1. C3H6N8 (P-1), at a pressure of 1 GPa: r2SCAN+D3(BJ) unit cell dimension a 6.069 Å, mass per unit volume 1.882 g/cm^3, avg. NN distance r_NN 1.165 Å, shortest bond length from N to its first coordination sphere 1.014 Å, longest N bond length in the first coordination shell 1.418 Å, volumetric change -3.938 %
2. Mg2AlSi2 (Immm), -1.6% uniaxial strain along [010]: optB88-vdW DOS within ~0.2 eV of E_F 0.344 states/eV per atom
3. GaAl2N3 (Imm2): r2SCAN meta-GGA unit cell dimension a 3.122 Å, lattice constant b 9.364 Å, lattice constant c 4.409 Å, mass per unit volume 4.270 g/cm^3, avg. NN distance r_NN 1.896 Å
4. Rb2CuVCl6 (P-3m1): MACE-MPA-0 (machine-learned potential) minimum optical phonon frequency ω_min at the Γ point (imaginary modes negative) 16.21 1/cm
5. ordered CaMg0.5Zn1.5Ag2 (P-4m2): PET-MAD-S 1.6 (machine-learned potential) elastic tensor component C44 22.44 GPa, Poisson's ratio ν_H in the Hill approximation 0.412
6. CoGe2 (P42/mnm), +1% equibiaxial strain in (001): HSE06 hybrid DFT volume per atom 16.4 A^3/atom
7. YNb2Ru3 (P4/mmm): MACE-MPA-0 (machine-learned potential) volume per atom 17.6 A^3/atom
8. Ge2HgS2Te (P-3m1), at a pressure of 1.5 GPa: DFT (PBEsol) calculated band-gap energy 0.00 eV
9. KAlTe2 (P42/m): SevenNet-l3i5+D3(BJ) (machine-learned potential) volume per atom 45.5 A^3/atom
10. YCr2Si2 (I4/mmm): DFT (PBEsol) volume per atom 15.7 A^3/atom
11. MnCo4Ge6 (I-42m): SevenNet-l3i5 (machine-learned potential) compression modulus 123 GPa
12. C14H16N2S6 (P-1), at a pressure of 4 GPa: HSE06+D3(BJ) calculated band-gap energy 1.56 eV
13. Zr4PbCdC2 (P-6m2): PET-MAD-S 1.6 (machine-learned potential) compression modulus 99 GPa
14. zinc-blende HgSe (F-43m): r2SCAN meta-GGA unit cell dimension a 6.193 Å, mass per unit volume 7.817 g/cm^3, avg. NN distance r_NN 2.682 Å, shortest bond length from Se to its first coordination sphere 2.682 Å, longest Se bond length in the first coordination shell 2.682 Å [experiment: a = 6.085 Å (tiemannite, synthetic, X-ray diffraction), density = 8.25 g/cm³ (sphalerite)]
15. KInS2 (Pna21): DFT (PBEsol) hole effective mass (harmonic mean over directions) 1.017 m₀, median energy of optical transitions 5.624 eV
16. ordered Mg0.25Cd0.25Zn0.5O (R3m): DFT-LDA effective mass of electrons 0.15 m₀